Calculated properties

IrAuF<sub>6</sub> (R-3, no. 148) / DFT (LDA) (remark: doubtful) / formation enthalpy -1.40 eV/atom
Pb3Zn5S6Te2 (P3m1) / HISS+SOC / calculated bandgap energy 0.00 eV
Ba<sub>2</sub>Pd<sub>2</sub>Ag (C2/c, no. 15) / MACE-MPA-0 (machine-learned potential) (remark: without LO-TO splitting) / ω<sub>max</sub>(Γ) 127 cm^-1
BiSe<sub>2</sub> (P-1, no. 2), at 1 GPa / GFN1-xTB (tight binding) (remark: doubtful) / V/N 25.1 Å³/atom
In<sub>4</sub>NP<sub>2</sub>Sb (P3m1, no. 156), P3m1 ordering, 10% unlike pairs / MS-PBEl / density of states within about 0.4 eV of the Fermi energy 0.099 states/eV per atom
chalcopyrite CuAlSe<sub>2</sub>, +0.5% [001] uniaxial strain / DFT-r2SCAN / electron effective mass m* 0.15 m0
BaMn<sub>2</sub>Ge<sub>2</sub> (I4/mmm, no. 139) / DFT-PBEsol / magnetization M 0.85 Bohr magnetons per atom
Pt<sub>2</sub>Ge<sub>3</sub>Si (Aem2, no. 39) / PET-OMat-S (machine-learned potential) / V/N 17.5 Å³/atom